Calculated properties

## NiAs-type zirconium monotelluride [P6_3/mmc, no. 194]
revPBE results
density of electronic states g(E) within roughly 0.4 eV on either side of the Fermi level: 0.420 states/eV per atom

## WZrS3Se [P3m1, no. 156]
GFN1-xTB (tight binding) results
remark: doubtful: it relaxed to a cell whose proportions differ from the given one's by over 8%
density of electronic states g(E) within roughly 0.4 eV on either side of the Fermi level: 0.285 states/eV per atom

## AlFe2O4 spinel
r2SCAN meta-GGA results
density of electronic states g(E) within roughly 0.4 eV on either side of the Fermi level: 0.347 states/eV per atom
spin polarisation of the electronic states near the Fermi level: -100 %
maximum spin magnetic moment on a single atom: 3.920 μ_B

## Mo2WTaS8 [P3m1, no. 156], neutral sulfur vacancy (site 2 of 8), 36-atom cell
optB88-vdW results
density of electronic states g(E) within roughly 0.4 eV on either side of the Fermi level: 0.164 states/eV per atom

## Ca3La3Pb2 [R-3m], neutral Pb vacancy (site 2 of 2), 32-atom cell
r2SCAN meta-GGA results
density of electronic states g(E) within roughly 0.4 eV on either side of the Fermi level: 0.854 states/eV per atom

## TiSi [Cmmm]
WC results
density of electronic states g(E) within roughly 0.4 eV on either side of the Fermi level: 0.585 states/eV per atom

## WNbS4 [Pmma, no. 51]
PBE+D3(BJ) results
remark: doubtful
density of electronic states g(E) within roughly 0.4 eV on either side of the Fermi level: 0.430 states/eV per atom

## TaS2 [R-3m]
PBE+D3(BJ) results
density of electronic states g(E) within roughly 0.4 eV on either side of the Fermi level: 0.433 states/eV per atom

## GaAl23Mo6Ti6 [Imm2, no. 44]
DFT-LDA results
density of electronic states g(E) within roughly 0.4 eV on either side of the Fermi level: 0.629 states/eV per atom

## fcc Ir [Fm-3m]
GGA-PBEsol results
density of electronic states g(E) within roughly 0.4 eV on either side of the Fermi level: 0.864 states/eV per atom

## MoTaS4 [P-6m2, no. 187]
PBE+D3(BJ) results
density of electronic states g(E) within roughly 0.4 eV on either side of the Fermi level: 0.331 states/eV per atom

## PtSeTe [P3m1], neutral Se-on-Pt antisite, 27-atom cell
optB88-vdW results
density of electronic states g(E) within roughly 0.4 eV on either side of the Fermi level: 0.367 states/eV per atom

## TaInSe2 [P-6m2]
GGA-PBEsol results
density of electronic states g(E) within roughly 0.4 eV on either side of the Fermi level: 0.417 states/eV per atom

## CuZrSiAs [P4/nmm, no. 129], neutral copper vacancy, 32-atom cell
DFT-LDA results
density of electronic states g(E) within roughly 0.4 eV on either side of the Fermi level: 0.199 states/eV per atom

## Co3Nb2Ta [P4/mmm, no. 123]
GGA-PBEsol results
density of electronic states g(E) within roughly 0.4 eV on either side of the Fermi level: 1.105 states/eV per atom
spin polarisation of the electronic states near the Fermi level: -5.03 %
maximum spin magnetic moment on a single atom: 1.427 μ_B

## SrCd [Pm-3m], Zr substituting for Sr, 3.7% Zr
r2SCAN meta-GGA results
density of electronic states g(E) within roughly 0.4 eV on either side of the Fermi level: 0.693 states/eV per atom

## WZrC2 [P-6m2, no. 187], hafnium atom occupying a zirconium lattice site, 25% Hf
GGA-PBEsol results
density of electronic states g(E) within roughly 0.4 eV on either side of the Fermi level: 0.577 states/eV per atom

## barium iron tantalate (Ba2FeTaO6) [P4/mmm, no. 123]
GGA-PBE results
remark: not the ground state
density of electronic states g(E) within roughly 0.4 eV on either side of the Fermi level: 0.194 states/eV per atom
spin polarisation of the electronic states near the Fermi level: -48.83 %
maximum spin magnetic moment on a single atom: 3.480 μ_B

## Zr3Si [P42/n]
r2SCAN+D3(BJ) results
density of electronic states g(E) within roughly 0.4 eV on either side of the Fermi level: 0.903 states/eV per atom

## GaRhLi2 [F-43m, no. 216], neutral gallium vacancy, 32-atom cell
GGA-PBE results
density of electronic states g(E) within roughly 0.4 eV on either side of the Fermi level: 0.316 states/eV per atom

## MoRe2O9 [Cmmm, no. 65], neutral molybdenum on the rhenium site, 24-atom cell
BLYP results
density of electronic states g(E) within roughly 0.4 eV on either side of the Fermi level: 0.214 states/eV per atom

## beta-PbLi
PBE+D3 results
density of electronic states g(E) within roughly 0.4 eV on either side of the Fermi level: 0.349 states/eV per atom

## GaAl [P4/mmm, no. 123]
GGA-PBE results
density of electronic states g(E) within roughly 0.4 eV on either side of the Fermi level: 0.400 states/eV per atom

## Ti3Zr2N5 [R-3m, no. 166], oxygen atom occupying a nitrogen lattice site (next to 6 Ti), 20% O
DFT-LDA results
density of electronic states g(E) within roughly 0.4 eV on either side of the Fermi level: 0.454 states/eV per atom